Compound	Space group	System	Theory	Remark	Electron effective mass [mₑ]
ZrSnS₄ (zirconium tin sulfide)	#31	-	HLE17	-	0.57
ZnTe	R-3m	sheet, 2 layers	PBEsol+D3(BJ)	-	0.09
Cs3KAu2P2	Pm	-	PBEsol	-	0.38
Sr₂SbBr	#141	-	r²SCAN	doubtful	0.40
Cu₂HgSiSSe₃	#8	-	PBEsol+U	-	0.09
PbVAsO₆	#149	-	HSE06	doubtful	1.26
Cs₂CuMnI₅Cl	#42	-	r²SCAN	-	0.81
alpha-MgCl₂	-	2D slab, 2 layers	rSCAN	-	0.38
LaH₂I	#164	2D slab, 2 layers	r2SCAN+D3(BJ)+SOC	-	1.19
ScOBr	#59	2D slab, 2 layers	LDA	-	0.99
MgZn₃Cd₆S₂Te₈	#1	-	r²SCAN	-	0.12
Ga2TeS	P-3m1	sheet, 4 layers	HSE06+D3	-	0.19
Bi₅Sb₃O₁₄	#2	-	r²SCAN	-	1.68
Pb₃S₂Se	#15	-	LDA	doubtful	0.13
BiSeBr	#156	-	HSE06+D3	-	0.32
Cd₄HgSeTe₄	#8	-	HLE16	-	0.12
Cs2InBiI6	R-3	-	LDA	-	0.18
SrTe₃ (strontium telluride)	#113	-	HISS	-	0.22
Ga4BP5	R3m	-	r²SCAN	-	0.23
Ag₂HgBr₄ (silver mercury bromide)	#82	-	SCAN+rVV10	-	0.26
Ba₂Ca₂SbBiS	#107	-	PBEsol	-	0.16
Mg2Zn3SSe4	Cm	-	PBEsol	-	0.14
AuGaTe₂ (gold gallium telluride)	#72	2D slab, 2 layers	PBEsol+D3	-	0.15
Rb₂Li₄Br₅Cl	#5	-	MS1	-	0.40
Ca₅ZnO₆ (calcium zinc oxide)	#12	-	r2SCAN+D3(BJ)	-	0.43
Ga₂Al₂NP₃	#8	-	r2SCAN+SOC	-	0.33
ScSb₅Se₆Te₃	#8	-	rVV10	-	0.23
SrAu₂SnS₄ (strontium gold tin sulfide)	#23	-	vdW-DF2	-	0.43
KNaPdS2	Cmc21	-	LDA	-	0.68
RbScHgBr₆ (rubidium scandium mercury bromide)	#149	-	PBEsol	-	0.63
WTe2	P-6m2	sheet, 2 layers	TASK	-	0.29
La₂PdO₂ (lanthanum palladium oxide)	#139	-	vdW-DF2	-	0.65